Computed values

Cs2HfS3 (P2_1/m, No. 11); PET-MAD-S 1.6 (machine-learned potential); E_f: -1.70 eV per atom
cubic gallium antimonide; DFT-LDA; E_f: -0.12 eV per atom [measured: formation enthalpy -42 kJ/mol (cubic)]
beta-germanium nitride; PET-OMAD-S (machine-learned potential); E_f: -0.20 eV per atom [measured: Ge3N4 (phase not stated): formation enthalpy -15.1 kcal/mol (298 K)]
4Hb-TaSe2 (P63/mmc); DFT-LDA (remark: doubtful: it includes the strain energy of another functional's geometry); E_f: -0.83 eV per atom
TaMoN2 (P-3m1, No. 164); GGA-PBE; E_f: -0.67 eV per atom
SnSi3CGe3 (Cm, No. 8); GGA-PBEsol; E_f: 0.17 eV per atom
SnGeSb2Te5 (Cm, No. 8); GGA-PBE; E_f: -0.11 eV per atom
LiBaBi (P-6m2, No. 187); r²SCAN (remark: doubtful: it includes the strain energy of another functional's geometry); E_f: -0.94 eV per atom
ordered Hf0.25Zr0.75 (P-6m2, No. 187); GGA-PBEsol; E_f: 0.00 eV per atom
ordered In0.2Ga0.8Sb (R3m, No. 160); PET-OMat-S (machine-learned potential); E_f: -0.12 eV per atom
NiPtAs4 (P2_1/c, No. 14); GGA-PBEsol; E_f: -0.41 eV per atom
Cu3Al (Pmmn, No. 59); r²SCAN; E_f: -0.20 eV per atom [measured: Cu3Al (phase not stated): formation enthalpy -16.8 kcal/mol (298 K)]
Sn2GeSe6 (C2/m); r2SCAN+D3(BJ); E_f: -0.34 eV per atom
tetragonal molybdenum disilicide; AM05 (remark: doubtful: it includes the strain energy of another functional's geometry); E_f: -0.66 eV per atom [measured: formation enthalpy -131.5 kJ/mol (tetragonal)]
ordered La2Hf0.5Zr1.5O7 (R-3m, No. 166); revPBE (remark: doubtful: it includes the strain energy of another functional's geometry); E_f: -3.53 eV per atom
VSn2SSe5 (Cm); DFT-LDA (remark: doubtful: it includes the strain energy of another functional's geometry); E_f: -0.44 eV per atom
ScGaO3 (C2/m, No. 12); GGA-PBEsol; E_f: -2.81 eV per atom
Ti2Co2NiSi4 (P3m1, No. 156); GGA-PBEsol; E_f: -0.45 eV per atom
NbMo2S6 (Cm); PBE+D3(BJ); E_f: -1.08 eV per atom
ordered GeS0.5Se0.25Te0.25 (Pm, No. 6); r2SCAN+rVV10; E_f: -0.19 eV per atom
CoAg3 (Pm-3m, No. 221); GGA-PBEsol (remark: not the ground state); E_f: 0.38 eV per atom
GeSi3C3Sn (P3m1); r²SCAN; E_f: 0.35 eV per atom
GaAlO3 (R3m); SevenNet-0+D3(BJ) (machine-learned potential) (remark: doubtful: it relaxed to a cell whose proportions differ from the given one's by over 8%); E_f: -2.40 eV per atom
HfSnGeSiO8 (P-1, No. 2); r²SCAN (remark: doubtful: it includes the strain energy of another functional's geometry); E_f: -2.51 eV per atom
ordered In0.4Al0.6P0.4As0.6 (R3m, No. 160); GGA-PBEsol; E_f: -0.35 eV per atom
Y2AlSi2 (Immm); MACE-MPA-0 (machine-learned potential); E_f: -0.74 eV per atom
ordered Cd0.5Hg0.5S (P3m1, No. 156); GGA-PBE; E_f: -0.40 eV per atom
CuAlW2O8 (C2/c); GGA-PBE; E_f: -2.11 eV per atom
ordered Hf0.5Zr0.5S2 (P2/m, No. 10), two-dimensional structure, 1L nanosheet; DFT-LDA (remark: doubtful: it includes the strain energy of another functional's geometry); E_f: -1.65 eV per atom
Ru5Si3 (Pbam, No. 55); PET-OMat-S (machine-learned potential); E_f: -0.44 eV per atom
PdNiSi2 (P2_1/m, No. 11); PET-OMat-S (machine-learned potential); E_f: -0.48 eV per atom
Ge5Si (P3m1, No. 156); DFT-LDA (remark: doubtful: it includes the strain energy of another functional's geometry); E_f: 0.02 eV per atom